Relaxed structures from a DFT study of N on O's site near the interface of amorphous Al2O3 on amorphous InGa3Zn2O8

They can include metastable forms and reference structures, such as a clean host or a free molecule. Learned potentials proposed many of the starting structures, and made any amorphous part.

A periodic cell (Al52Ga30In10O158Zn20), relaxed in r2SCAN:
270
Lattice="11 0 0 0 11 0 0 0 25.3497" pbc="T T T"
O 7.799 9.42 0.174
Ga 8.227 3.95 0.263
O 5.429 7.106 0.345
O 0.218 9.908 0.266
In 2.425 3.918 0.481
Zn 7.452 0.383 0.764
Zn 3.541 0.729 0.784
Ga 9.501 9.16 0.926
Ga 5.456 5.25 1.02
O 8.788 5.572 1.011
Ga 3.344 7.329 1.02
O 5.782 3.285 1.229
O 3.599 5.474 1.16
O 1.449 7.746 1.174
In 10.874 6.21 1.252
O 8.983 2.914 1.577
O 2.964 2.34 1.739
O 0.303 0.996 1.79
Zn 10.916 2.88 1.756
O 3.2 10.158 1.81
Zn 1.357 9.707 1.93
O 8.916 10.638 2.089
O 6.204 0.497 2.282
O 0.757 4.52 2.301
O 9.771 7.847 2.279
Ga 6 2.253 2.728
Zn 8.138 6.48 2.678
O 3.899 7.825 2.747
O 5.95 5.66 2.808
O 7.114 8.132 2.884
Ga 10.173 0.46 3.212
Zn 8.808 3.794 3.277
Ga 2.806 2.137 3.54
Ga 5.558 7.435 3.48
Ga 3.81 10.01 3.513
In 7.26 10.108 3.5
O 0.284 9.891 3.603
O 0.86 6.816 3.837
O 7.289 2.741 3.931
Ga 10.572 8.124 3.937
O 4.606 2.731 3.961
Zn 4.785 4.793 4.075
Ga 1.183 4.914 4.076
O 9.978 2.075 4.217
O 8.74 5.436 4.227
O 2.895 0.489 4.291
Zn 2.709 7.225 4.29
O 5.396 9.704 4.401
O 1.68 3.064 4.614
O 3.021 5.33 4.723
O 8.69 10.908 4.869
O 2.928 8.99 4.997
Zn 1.494 10.339 5.069
Ga 8.267 1.759 5.184
O 5.106 7.215 5.282
O 9.935 8.204 5.628
Ga 5.342 2.649 5.717
O 5.834 4.427 5.805
O 0.451 4.883 5.83
Zn 10.772 2.977 5.876
O 6.569 1.314 5.992
Ga 4.559 8.901 5.991
In 7.942 5.16 6.155
O 8.764 3.039 6.522
In 2.374 4.152 6.55
Zn 10.837 6.626 6.572
In 9.139 9.808 6.69
Zn 4.83 5.96 6.774
O 3.908 2.508 6.914
O 4.487 10.597 6.942
O 1.07 10.732 6.856
Zn 2.481 1.059 7.087
O 7.114 9.445 7.209
Ga 6.265 0.063 7.292
O 1.326 7.584 7.344
O 1.11 2.586 7.389
O 9.337 5.914 7.494
O 6.586 6.231 7.619
O 4.324 8.197 7.79
Ga 0.994 9.252 7.931
O 9.105 0.474 8.04
O 3.266 5.468 7.953
In 8.275 2.344 8.561
O 10.217 9.172 8.563
O 6.275 1.325 8.718
Zn 2.706 7.241 8.674
In 6.374 8.095 8.745
Ga 4.005 9.961 8.684
Ga 4.613 2.172 8.808
O 3.347 0.845 8.944
O 5.029 3.932 9.023
Ga 0.677 2.668 9.183
Zn 9.412 5.106 9.18
Ga 6.338 5.221 9.156
O 2.288 9.517 9.266
O 7.708 4.154 9.495
O 10.018 3.259 9.647
O 5.535 9.81 9.72
Ga 9.816 10.94 9.741
O 1.706 4.106 9.837
Ga 3.507 4.669 9.789
O 5.195 6.518 9.884
O 0.385 0.985 9.979
O 7.887 7.519 10.04
Ga 9.635 8.029 9.954
Zn 2.116 0.223 10.343
O 10.136 6.34 10.532
Zn 6.542 0.272 10.554
O 8.403 1.016 10.563
O 1.932 7.316 10.565
O 4.023 2.729 10.769
O 9.949 9.514 11.051
In 0.98 5.589 11.159
O 2.899 2.039 11.318
O 3.606 5.28 11.643
Ga 4.734 6.813 11.642
In 9.428 2.514 11.674
Zn 8.235 6.326 11.742
Ga 2.074 8.679 11.835
O 5.54 0.584 12.186
O 3.889 8.348 12.219
O 2.136 10.555 12.164
O 8.625 4.429 12.308
O 6.323 6.758 12.53
Zn 4.316 3.782 12.649
O 2.984 2.18 12.76
O 0.265 2.741 12.836
Ga 9.983 9.342 12.937
Zn 4.645 9.991 12.93
Ga 1.183 1.002 13.032
O 10.401 0.333 13.062
O 8.713 7.845 13.073
O 0.482 5.582 13.187
O 0.697 8.384 13.15
Ga 6.274 1.652 13.438
O 6.037 3.487 13.443
Ga 6.975 8.014 13.709
O 8.143 2.014 13.775
Al 7.822 3.956 13.79
Al 0.005 4.084 13.917
O 6.434 9.767 13.956
Al 0.724 6.983 14.223
Ga 9.411 0.703 14.704
O 9.535 9.789 14.746
O 9.493 4.17 14.842
O 7.429 5.401 14.836
O 3.431 9.143 14.752
O 1.801 0.763 14.879
O 4.214 5.578 15.096
O 2.159 6.657 15.13
O 5.499 1.191 15.156
Al 3.821 7.441 15.24
O 5.786 7.426 15.235
O 1.035 4.014 15.377
O 10.432 6.992 15.416
Al 2.174 10.122 15.421
Al 6.389 10.671 15.461
O 3.229 3.085 15.582
Al 2.655 4.89 15.674
Al 5.856 5.567 15.651
Al 8.901 6.086 15.653
Al 1.52 2.308 15.766
O 10.518 1.848 15.879
O 7.959 0.245 16.023
Al 9.937 8.656 16.007
O 0.712 9.363 16.111
Al 4.765 2.49 16.181
O 8.312 7.802 16.18
Al 9.649 3.347 16.483
O 5.811 3.888 16.492
O 5.718 9.582 16.637
Al 6.651 7.985 16.786
O 8.08 2.703 17.134
O 8.939 5.003 17.101
O 3.863 7.676 17.099
O 2.873 10.379 17.165
O 6.559 6.126 17.321
Al 7.245 4.268 17.479
O 2.489 5.156 17.486
Al 7.948 1.025 17.588
O 1.624 2.242 17.602
Al 4.271 9.33 17.572
O 4.348 1.739 17.741
Al 1.024 9.456 17.837
O 10.526 3.36 18.142
Al 2.757 0.948 18.187
Al 2.82 6.777 18.208
O 10.213 8.979 18.208
Al 1.192 4.267 18.381
O 1.456 7.872 18.397
O 6.566 0.422 18.453
O 9.456 0.688 18.473
Al 0.001 1.639 18.48
O 6.849 8.348 18.531
O 1.003 0.049 18.614
O 0.135 5.664 18.61
Al 9.467 4.974 18.993
Al 7.243 6.663 19.006
Al 10.73 7.333 19.071
O 7.555 4.573 19.196
O 8.987 6.743 19.192
Al 5.209 1.342 19.312
O 4.572 9.459 19.288
Al 9.5 10.168 19.416
Al 6.386 9.794 19.586
O 3.373 0.812 19.83
O 3.545 6.602 19.807
O 1.925 4.11 20.043
O 0.556 1.813 20.183
O 6.024 2.674 20.221
O 6.025 6.209 20.185
O 8.026 10.073 20.276
Al 1.052 0.074 20.531
Al 6.205 4.455 20.583
O 2.095 9.639 20.587
O 5.642 0.227 20.703
O 9.867 4.588 20.691
O 0.167 7.395 20.773
Al 3.825 10.247 20.822
O 10.498 10.273 20.814
Al 2.972 5.328 20.851
Al 5.017 7.377 21.051
O 6.255 8.68 21.219
Al 1.32 2.922 21.272
O 4.396 4.426 21.404
Al 6.639 1.555 21.617
Al 0.091 5.73 21.625
Al 1.716 8.11 21.568
O 3.659 8.357 21.835
O 1.887 6.208 21.925
Al 7.612 9.576 21.939
O 8.297 2.288 21.966
Al 8.881 4.144 22.126
O 7.213 4.781 22.065
O 1.031 0.392 22.295
O 2.69 2.371 22.274
O 0.511 3.963 22.41
O 3.899 10.883 22.588
Al 4.151 3.245 22.696
O 9.105 9.03 22.727
Al 10.623 10.187 22.654
O 7.04 0.069 22.801
O 9.768 5.924 22.811
O 5.128 6.622 22.795
O 5.619 2.302 22.885
O 0.837 8.823 23.039
Al 2.484 0.781 23.119
Al 6.561 5.779 23.39
Al 4.226 8 23.51
Al 8.719 1.724 23.616
Al 9.268 7.431 23.554
Al 5.39 10.89 23.597
O 10.007 0.531 23.909
O 9.295 3.56 23.894
O 7.551 7.149 23.93
O 5.467 9.167 24.044
Al 0.057 3.952 24.098
O 4.039 3.489 24.428
O 2.885 7.987 24.599
O 6.558 4.6 24.733
O 2.111 0.537 24.77
Al 5.698 2.626 24.823
Al 1.047 8.393 24.801
O 7.507 1.976 24.889
O 5.129 0.881 25.015
O 0.879 5.203 24.976
O 10.283 7.709 24.959
O 0.551 2.598 25.092
Al 6.623 8.229 25.052
Al 0.411 0.76 25.31

A periodic cell (Al104Ga60In20NO315Zn40, charge +5), relaxed in HSE06:
540
Lattice="11 11 0 -11 11 0 0 0 25.3497" pbc="T T T"
Ga -2.685 4.077 0.229
O 7.838 9.323 0.222
O -3.168 9.42 0.214
O 0.263 9.945 0.247
O -5.529 7.135 0.321
In 2.528 14.835 0.281
Ga -2.684 14.914 0.255
O 0.282 20.88 0.343
In 2.478 3.933 0.466
O 5.605 7.178 0.701
Zn 7.446 11.24 0.695
Zn -3.562 11.367 0.696
Zn 3.579 11.667 0.679
Zn -7.448 11.77 0.751
Ga -1.444 9.172 0.907
Ga 5.517 16.221 0.869
Ga 3.411 18.242 0.93
Ga -1.44 20.087 0.934
Ga 3.41 7.374 1.006
Ga -5.511 16.262 1.028
O 3.633 5.508 1.149
O -2.135 5.632 1.123
O 5.838 14.19 1.133
O 3.661 16.39 1.054
O -2.11 16.512 1.083
In -0.077 6.237 1.175
O 1.482 7.744 1.16
In -0.062 17.194 1.228
O 1.518 18.711 1.165
O -5.261 14.271 1.258
O -2.097 2.99 1.6
O 2.982 13.32 1.633
O -1.97 13.884 1.604
Zn -0.019 13.941 1.636
Zn -0.15 2.903 1.692
O 3.262 10.095 1.722
O 0.343 12.05 1.711
O 0.276 1.02 1.772
O -8.088 13.363 1.785
Zn -9.528 9.617 1.935
Zn 1.402 9.743 1.867
O -7.806 10.386 2.049
O -2.058 10.629 2.121
O 8.957 10.516 2.161
O 6.267 11.371 2.241
O -4.759 11.5 2.248
O 0.651 4.558 2.335
O -1.159 7.891 2.3
O -1.15 18.786 2.326
O 0.657 15.556 2.396
O -7.068 7.796 2.628
Ga 6.089 13.139 2.59
O -5.022 5.609 2.676
Zn -2.733 6.575 2.747
Ga -5.004 13.235 2.717
Zn -2.775 17.41 2.717
O 3.909 7.833 2.792
O -3.867 8.146 2.927
O -5.075 16.562 2.873
Ga -0.762 11.506 3.097
Zn -2.413 3.86 3.241
O 7.235 7.999 3.192
Ga 10.259 11.378 3.156
Ga -5.431 7.361 3.304
Zn -2.212 14.693 3.3
Ga 5.579 7.341 3.44
Ga 3.847 9.901 3.432
In -3.766 10.117 3.448
Ga 2.852 13.097 3.424
In 7.292 10.018 3.504
O 0.337 9.953 3.561
Ga -8.253 13.107 3.571
O 0.357 20.843 3.624
Ga -7.197 10.216 3.724
O 4.675 13.63 3.807
Zn 4.784 15.647 3.816
O 0.884 6.841 3.919
Ga -0.336 8.208 3.925
O 7.298 13.537 3.924
O 0.963 17.812 3.928
O -6.409 13.639 3.982
O -3.739 13.629 3.983
Ga -0.345 19.081 3.96
Ga 1.138 4.93 4.074
O 2.934 11.432 4.095
Zn -6.268 15.715 4.091
Ga 1.277 15.911 4.088
Zn 2.83 18.235 4.178
O -0.981 1.826 4.304
O -2.368 5.403 4.289
O -1.027 12.956 4.277
O -2.288 16.306 4.283
Zn 2.74 7.208 4.352
O 5.41 9.698 4.379
O -5.582 9.938 4.501
O 1.642 3.088 4.604
O -8.229 11.572 4.59
O 1.792 14.038 4.558
O 3.143 16.307 4.628
O 2.999 5.288 4.78
O -2.471 10.825 4.929
O -8.001 8.978 4.993
O 2.92 9.006 5.016
Zn 1.594 10.463 5.026
O 8.623 10.711 4.977
O -5.823 7.33 5.131
Zn -9.567 10.137 5.204
Ga 8.325 12.59 5.189
Ga -2.755 12.656 5.226
O 5.042 7.187 5.252
Ga 5.49 13.544 5.515
O -1.107 8.198 5.565
O 5.906 15.345 5.559
Ga -5.65 13.577 5.715
O -0.83 19.188 5.702
Zn -0.254 2.909 5.839
O 0.367 4.811 5.801
O -5.189 15.364 5.83
Zn -0.273 14.024 5.874
O 0.593 15.817 5.858
Ga -6.353 8.931 6.013
Ga 4.566 8.888 5.955
O 6.634 12.215 6.024
In -3.196 5.046 6.197
O -4.414 12.327 6.195
In -3.138 16.076 6.17
Zn 4.816 16.914 6.331
O -2.244 2.935 6.498
In 2.295 4.101 6.541
Zn -0.378 6.494 6.462
O -2.231 13.973 6.513
In 2.5 14.941 6.48
In -2.061 9.678 6.64
O 0.609 10.586 6.631
Zn 4.752 5.969 6.743
O 4.089 13.498 6.743
Zn -0.092 17.511 6.665
In 9.146 9.651 6.752
O -7.119 13.492 6.893
O -9.761 10.454 7.041
O 4.544 10.493 6.964
O -6.558 10.587 7.026
Zn -8.444 11.922 6.959
O 1.16 7.383 7.215
O -4.064 9.299 7.177
O 7.148 9.301 7.275
Ga 6.304 10.921 7.287
O 1.061 2.556 7.411
Ga -4.769 10.983 7.434
O 1.058 13.589 7.429
O -1.712 16.831 7.417
O -1.877 5.911 7.456
O -4.693 6.088 7.6
Ga 0.736 9.053 7.646
Zn 1.712 11.774 7.618
O 3.68 16.153 7.703
O -4.537 17.138 7.676
O 1.356 18.273 7.737
O 4.307 8.101 7.769
O -6.803 8.197 7.791
O 3.179 5.421 7.925
O -2.193 11.332 8.026
O 9.025 11.383 8.046
Ga 1.076 19.997 8.153
Zn 2.602 7.277 8.493
O -0.962 9.085 8.473
Ga 4.511 13.012 8.463
In -2.834 13.282 8.499
In 8.131 13.276 8.503
O -0.769 20.06 8.552
In -4.817 7.881 8.738
Ga 3.913 9.89 8.662
O 6.186 12.222 8.656
Ga -6.497 13.122 8.731
Zn 2.958 17.721 8.728
In 6.28 8 8.789
O 2.098 9.473 8.814
Ga -7.085 9.879 8.764
O -4.83 12.317 8.797
O 3.214 11.79 8.88
Ga 5.491 15.899 8.891
O -3.822 4.056 9.02
O -7.728 11.791 8.953
Ga 0.461 2.76 9.139
Zn -2.142 5.142 9.171
Ga 0.56 13.757 9.232
O -6.237 14.829 9.211
Ga -4.878 16.079 9.153
Zn -1.769 16.138 9.178
O -3.44 15.083 9.331
O -1.145 14.217 9.507
O -1.23 3.329 9.624
O -8.77 9.44 9.611
O -5.445 9.771 9.631
O 0.335 11.876 9.641
O 5.487 9.768 9.661
Ga -1.325 10.935 9.679
O 4.564 14.378 9.676
Ga 3.384 4.891 9.828
Ga 9.72 10.955 9.75
O 1.627 4.056 9.922
O -6.112 6.394 9.865
Ga -1.541 7.985 9.861
O 1.724 15.031 9.87
O 0.221 1.09 9.97
O 5.013 6.36 9.977
O -3.248 7.383 9.993
O -3.149 18.385 9.974
Ga -1.443 19.008 9.956
O -0.911 6.324 10.25
Zn 1.949 11.102 10.333
Zn -9.02 11.385 10.326
O -0.818 17.343 10.426
O 2.163 7.02 10.481
Zn 6.369 11.297 10.537
O -2.651 12.047 10.525
O 8.282 12.041 10.512
Zn -4.545 11.255 10.583
O 2.248 17.97 10.781
Ga 3.179 14.458 10.891
In 0.772 5.582 11.044
O -1.207 9.493 10.971
O -1.17 20.528 10.996
O -6.816 13.355 11.069
In 0.866 16.482 11.247
O 3.007 9.865 11.271
N -7.884 12.997 11.504
O 2.528 12.838 11.552
In -1.737 13.618 11.637
Ga 4.318 17.666 11.6
In -1.736 2.462 11.688
O 3.618 5.009 11.732
Zn -3.2 6.255 11.674
Ga 2.071 19.712 11.665
Ga 4.69 6.538 11.828
Zn -2.877 17.359 11.794
Ga 2.292 8.331 11.86
O 0.057 14.614 12.018
O -9.049 10.623 12.1
O 5.409 12.017 12.061
O 3.593 15.86 12.057
O -2.547 4.43 12.163
O -7.162 8.409 12.162
O -2.674 15.45 12.188
O -5.448 11.548 12.252
O 6.319 6.915 12.445
O -4.987 6.768 12.488
Zn 3.744 11.187 12.5
O 0.167 2.705 12.673
O -8.122 13.319 12.697
Ga -1.131 9.039 12.776
O -0.608 12.133 12.845
O 3.63 7.596 12.929
O -2.457 7.735 12.939
O 0.663 8.211 12.862
O 10.199 11.359 12.941
Ga 1.18 12.581 12.86
Ga -1.062 20.335 12.928
Zn -6.325 9.934 13.047
Ga -10.033 11.926 12.994
O -2.343 18.926 13.014
O 0.677 19.406 13.009
O 0.392 5.511 13.055
Zn -6.796 14.961 13.251
O 0.737 16.675 13.347
Ga -4.746 12.715 13.437
Ga 6.275 12.811 13.43
O 2.061 11.071 13.517
O -4.969 14.521 13.549
Ga -4.166 7.973 13.649
Ga 6.899 8.224 13.628
O 8.141 13.054 13.591
O 6.091 14.641 13.642
O -2.898 13.066 13.677
Al 0.12 15.098 13.742
Zn 4.267 15.296 13.743
Al -0.014 4.005 13.83
Al -3.148 4.096 13.794
O 6.606 9.998 13.838
Al -3.145 14.996 13.817
O -4.489 9.773 13.928
Al 0.698 6.917 14.1
O 1.33 13.879 14.112
O -1.286 9.967 14.349
Al 0.791 18.133 14.271
Ga -1.488 11.925 14.572
O -1.529 4.074 14.707
O -7.482 9.28 14.704
Ga 9.366 11.727 14.678
O -9.233 11.795 14.739
O -1.398 15.102 14.658
O 4.248 5.487 14.816
O -3.476 5.638 14.771
Al 3.768 7.41 14.786
O 9.675 9.86 14.753
O -3.507 16.463 14.808
O 2.124 6.571 14.998
O 5.788 7.486 15.085
O 3.383 9.217 15.088
O 5.513 12.32 15.092
O 4.277 16.786 15.122
O 1.089 3.972 15.201
O -0.592 7.195 15.247
Al 2.097 10.464 15.158
O -5.404 12.233 15.166
O 2.212 17.867 15.249
Al -7.123 7.616 15.314
O -5.161 7.567 15.261
Al -8.75 10.227 15.419
Al -4.45 10.738 15.409
Al 6.402 10.768 15.371
O -0.567 18.13 15.378
O -7.695 14.09 15.465
O 3.396 14.483 15.461
Al 2.67 4.896 15.6
Al -5.133 16.66 15.586
Al 1.557 2.306 15.695
Al -5.044 5.739 15.689
Al -2.119 6.383 15.713
Al -2.124 17.283 15.657
O -0.47 1.88 15.752
Al -0.976 8.952 15.841
O -2.849 11.273 15.94
O 7.967 11.37 15.948
O -0.421 12.904 15.886
Al 1.508 13.53 15.864
Al 2.624 16.151 15.891
O 0.696 9.669 15.99
O 2.362 11.977 16.027
O -2.614 8.11 16.113
Al 4.819 13.658 16.143
O -2.691 18.959 16.129
Al -1.027 19.75 16.062
O 0.831 20.412 16.088
Al -6.151 13.56 16.178
O 0.985 15.306 16.164
Al -1.299 3.391 16.403
Al -1.182 14.5 16.431
O 5.922 15.057 16.449
O 5.751 9.641 16.533
O -5.18 15.008 16.464
O -5.175 9.73 16.609
Al 6.642 8.053 16.749
Al 4.078 9.209 16.744
Al -4.258 8.171 16.795
O 3.971 7.461 16.857
O -1.963 5.09 16.974
O -2.866 13.814 16.952
O -1.982 16.111 16.99
O -7.035 7.869 17.136
O -8.001 10.548 17.083
O 8.147 13.774 17.104
O -4.367 17.226 17.212
O -4.267 6.298 17.268
Al -3.644 4.349 17.435
O 2.468 5.13 17.37
Al -3.669 15.366 17.38
O 1.659 2.212 17.491
Al 7.988 12.089 17.547
Al -2.934 12.156 17.504
Al -6.615 9.529 17.559
O 2.931 10.152 17.56
O 4.441 12.902 17.649
O 2.765 16.365 17.648
Al 1.185 9.61 17.729
O -6.6 12.867 17.739
O 1.668 13.52 17.805
Al 1.063 20.487 17.817
Al 2.79 11.989 17.894
O -0.394 3.399 18.043
Al 2.812 6.808 18
O 1.444 7.905 18.1
O -0.715 9.124 18.106
O -0.74 20.015 18.107
Al -8.169 12.034 18.177
O -0.586 14.437 18.213
Al 1.28 15.345 18.186
Al 2.982 17.966 18.317
Al 0.064 1.665 18.429
Al 1.211 4.33 18.375
O 6.605 11.46 18.384
O -4.343 11.578 18.393
O 9.511 11.712 18.398
O 6.917 8.4 18.483
O -4.108 8.471 18.533
O -1.5 11.823 18.47
Al 0.058 12.791 18.549
O 1.544 18.966 18.452
O 0.188 5.738 18.577
O -9.925 11.062 18.589
O 1.008 11.18 18.582
O 0.212 16.719 18.573
Al -1.478 5.1 18.93
Al -0.185 7.481 18.879
Al -3.672 6.798 18.992
Al -1.438 15.997 18.965
Al -3.692 17.701 18.96
O -3.346 4.684 19.125
O -1.928 6.867 19.05
O -3.423 15.704 19.115
Al -0.193 18.347 19.075
Al 5.246 12.44 19.202
O -1.939 17.793 19.16
O -6.346 9.633 19.267
Al -1.408 10.281 19.343
Al -5.702 12.475 19.281
Al 9.55 10.194 19.356
O 4.697 9.252 19.535
Al 6.429 9.851 19.504
O 3.457 6.631 19.619
Al -4.532 9.944 19.569
O 3.5 11.88 19.63
O -7.568 11.915 19.82
O 3.711 17.756 19.899
O 1.931 4.114 20.014
O 1.982 15.254 20.031
O 0.6 1.827 20.122
O 5.974 6.335 20.089
O 6.137 13.762 20.137
O -4.815 6.305 20.219
O 8.077 10.076 20.218
O -2.887 10.172 20.233
O -4.948 13.818 20.222
O 0.589 12.872 20.259
Al 4.901 7.729 20.51
Al -9.895 11.1 20.497
Al 1.104 11.129 20.474
O -1.093 4.722 20.616
O 0.251 7.593 20.59
O -8.811 9.698 20.608
O 2.208 9.717 20.595
Al 3.891 10.428 20.639
O 5.744 11.325 20.641
Al 6.356 15.535 20.561
Al -4.82 15.61 20.557
O -5.264 11.369 20.68
O -1.093 15.673 20.704
Al 2.965 5.408 20.769
O -0.441 10.322 20.773
Al -7.11 10.369 20.802
Al 3.078 16.4 20.832
O 0.261 18.419 20.775
O -0.442 21.262 20.756
Al -5.879 7.461 21.069
O -4.687 8.816 21.21
Al 1.445 14.016 21.203
Al 1.263 2.965 21.256
O 6.319 8.637 21.318
O 4.388 4.541 21.386
Al 0.004 5.991 21.399
O 4.513 15.482 21.38
Al 1.78 8.157 21.5
Al 6.715 12.642 21.486
Al -4.345 12.707 21.603
Al 0.206 16.742 21.596
Al 1.827 19.14 21.567
O 1.754 6.136 21.815
O 3.635 8.023 21.813
O -7.251 8.429 21.876
Al 7.702 9.497 21.859
Al -3.312 9.709 21.89
O 2.003 17.272 21.935
O -3.615 4.747 22.042
O 8.398 13.225 21.985
O -2.677 13.372 21.962
O -3.753 15.866 22.035
Al -1.881 4.049 22.148
Al -2.094 15.185 22.088
O 2.804 13.361 22.193
O -9.937 11.415 22.265
O 1.095 11.378 22.276
O -8.355 13.513 22.324
O 0.129 3.639 22.392
O 0.646 15.013 22.392
O 3.975 10.831 22.477
Al -0.301 10.221 22.586
O -7.049 11.013 22.562
Al 4.268 14.238 22.601
Al -0.298 21.147 22.596
O -1.115 6.115 22.716
O -1.853 9.141 22.726
Al -6.849 14.375 22.7
O -1.815 19.973 22.679
O -5.73 6.678 22.798
O 7.195 11.023 22.802
O -3.898 11.181 22.81
O 5.734 13.291 22.826
O -5.361 13.427 22.897
O -1.064 16.899 22.884
O 0.866 8.808 23.008
Al 2.571 11.765 23.026
Al -8.502 11.867 23.093
O 0.909 19.832 23.051
Al -4.275 5.794 23.318
O 5.054 6.348 23.415
Al 4.254 7.856 23.445
Al -1.652 7.537 23.514
Al -6.69 8.026 23.509
Al 5.449 10.763 23.488
Al 8.526 12.257 23.485
Al -4.383 16.727 23.452
Al -1.663 18.405 23.547
Al -5.567 10.948 23.563
Al -2.276 12.726 23.577
O -3.348 7.183 23.931
O 10.025 11.387 23.897
O -0.942 11.586 23.892
O -1.667 14.585 23.9
O -1.736 3.845 24.014
O 5.495 9.07 24.015
O -5.48 9.23 24.046
Al 0.083 15.049 24.028
O -3.355 18.081 23.977
Al 0.033 3.894 24.104
O 4.156 14.435 24.347
O -6.953 14.478 24.464
O 2.953 8.044 24.619
O 2.954 18.999 24.6
O -4.353 4.68 24.744
O 2.16 11.582 24.688
Al 5.788 13.494 24.741
Al 1.115 8.424 24.766
O -8.868 11.542 24.751
Al -5.273 13.659 24.819
O -4.335 15.561 24.832
Al 1.106 19.396 24.792
O 5.176 11.774 24.91
O 7.568 12.813 24.853
O -3.444 12.99 24.902
O 0.927 5.124 24.973
O -0.68 7.759 24.975
Al -4.327 8.245 24.994
Al 6.644 8.15 25.023
O -5.825 11.903 25.016
O 0.618 13.669 25.037
O 0.961 16.197 25.012
O -0.672 18.714 24.985
O 0.524 2.562 25.123
Al 0.454 11.806 25.204
Al 0.421 0.731 25.291
